DFT results

crystal  symmetry  system  theory  remark  result
gas-phase DEA pathway from IrO(OH) to the fragment anion OH⁻ and its neutral counterpart IrO  -  -  PBE0-D3(BJ)//ωB97X-D3(BJ)  not checked against measurements; a ground state's spin is unsure  thermodynamic energy threshold E_thr at 0 K 2.74 eV
In-Ga-Zn oxide (amorphous, 1:1:2 metal atomic ratio)  -  O atom (bonded to 2 In and 2 Zn; 3.12 Å from the defect) at an O vacancy (charge +2; the missing O was bonded to 2 In and 2 Zn; nearest metals Zn at 2.0 Å, In at 2.4 Å, In at 2.4 Å, Zn at 3.0 Å and Ga at 3.4 Å)  r2SCAN  not checked against measurements; a learned potential made the glass; includes a lasting rearrangement of the glass; without the cell's charged background, about 0.2 eV higher per unit of positive charge; with the core hole its sign may differ  initial-state oxygen 1s core-electron binding energy minus its mean value in the film without defects 0.18 eV; initial-state O 1s core-level binding energy shift relative to the same atom in the defect-free structure 0.11 eV
CoSi  P213  Zr on Co's site  r2SCAN  not checked against measurements; may not be converged with the cell's size; it's magnetic in only some functionals  formation energy above that of the most favorable Zr site, at the Co-rich extreme where the formation energy of a native defect falls to zero 3.65 eV; formation energy above that of the most favorable Zr site, at the Si-rich extreme where the formation energy of a native defect falls to zero 0.29 eV; ΔEf relative to the most stable Zr site (midpoint chemical potentials) 1.97 eV
perovskite-type BaTiO3 in which tin replaces 4 of the titanium atoms in 8 formula units  -  one quasi-random cell, stress-free, space group Cc, pseudocubic axes a ≤ b ≤ c  PBEsol  not checked against measurements; the cell is polar, so this may be a frozen ferroelectric's response; includes local shifts around the defects  ionic dipole moment per unit volume from formal charges 9.1 μC/cm2
C  Fd-3m  Mo_C, net spin 2 μB at charge 0 and 1 μB at charge -1  HISS  this method missed its lab check  (0/−) thermodynamic transition level above the valence band edge 4.55 eV; (0/−) thermodynamic transition level below the conduction band edge 1.47 eV
bcc Mo(110) / 4 atomic planes of bcc Ta(110) / bcc W(110) junction  -  listed from the bottom up, strained by up to 2.7%, close-packed rows parallel  PBEsol  the same calculation in r2SCAN missed its lab check; an idealized interface  work of adhesion (between the lower Mo and the Ta) 6.12 J/m²; Dupré work of adhesion of the Ta/upper W interface 6.52 J/m2
gas-phase reaction SiH3(NCO) → SiH3 + NCO  -  -  PBE0-D3(BJ)  not checked against measurements  bond dissociation enthalpy at 298 K 472.4 kJ mol⁻¹; entropy of reaction at 298 K and 1 bar 145 J/(mol K)
gas-phase dissociative ionization e⁻ + LaMe2 → LaMe + CH3⁺ + 2 e⁻  -  -  r²SCAN-D4//ωB97X-D3(BJ)  not checked against measurements  thermodynamic energy threshold E_thr at 0 K 12.56 eV
wurtzite GaN with In on 8.33% of the cation sites  -  (0001) film at -3% biaxial strain, one quasi-random Ga44In4N48 cell  r²SCAN+rVV10  not checked against measurements  static dielectric constant in the c-plane, strain-clamped 9.11; ε∥(0) for E ∥ c at fixed strain 10.49
S at the Σ19 (331)[1-10] symmetric tilt grain boundary in fcc Cu  -  interstitial, 3.59 solute atoms per nm²  r2SCAN  the solute changed the boundary's structure  minimum S–Cu separation 2.35 angstrom; closest S-S approach 2.53 angstrom; Bader charge on the sulfur solute -0.63 e; expansion normal to the boundary relative to the clean boundary 0.62 angstrom
gas-phase ion-pair formation e⁻ + MoCl5(SMe2) → MoCl4(SMe2)⁺ + Cl⁻ + e⁻  -  -  r²SCAN-D4//ωB97X-D3(BJ)  not checked against measurements  thermodynamic energy threshold E_thr at 0 K 6.35 eV
surface step cyclo[CH(SiCl3)CHCHCHCH]* → (Cp)* + SiCl3* on the Si-terminated C54-TiSi2(111) surface  -  -  RPBE//rev-vdW-DF2  a lower path, on which other bonds change too, may exist; the reactant is unbound in this method, so this means little  Ea from the adsorbed reactant 1.50 eV
aqueous conversion of [VF(H2O)5]²⁺ (octahedral, triplet) to [VF(H2O)6]²⁺ (capped trigonal prismatic, triplet)  -  balanced by liquid water  LC-ωPBE-D3(BJ)/SMD//B3LYP-D4 with no outer waters  not checked against measurements  ΔG° at 25 °C 44.2 kJ mol⁻¹
bare W(110)  -  surface W atom (bonded to 10 W, and to N of the adsorbate; 0.1 Å above the adsorbate-free surface's top heavy atom; one of 2 alike) beside intact adsorbed imidazole, coverage 0.88 per nm²  r²SCAN on r²SCAN+rVV10 geometries  -  ground-state Bader charge of W 0.31 e; W Bader charge (core-hole state, incl. hole charge) -0.26 e; difference between the highest and lowest initial-state W 4f7/2 shifts of like atoms 0.06 eV
Ga2O3 in the amorphous state  -  Ga atom (bonded to 5 O at 1.84 to 2.11 Å), defect-free, quenched sample 3  LAK on r²SCAN geometries  such values missed their lab check; a learned potential made the glass  C_Q(⁷¹Ga) -13.4 MHz
underdense amorphous InGaZnO4 of density 4.75 g/cm³  -  Zn atom (bonded to 4 O; 2.99 Å from the defect) at an O vacancy (charge 0; the missing O was bonded to 1 In, 1 Ga and 2 Zn; nearest metals Zn at 2.1 Å, Ga at 2.2 Å, In at 2.3 Å, Zn at 2.4 Å and Zn at 3.0 Å)  HSE06 on r²SCAN geometries  such values missed their lab check; a learned potential made the glass  ⁶⁷Zn NMR quadrupolar coupling parameter C_Q 31.1 MHz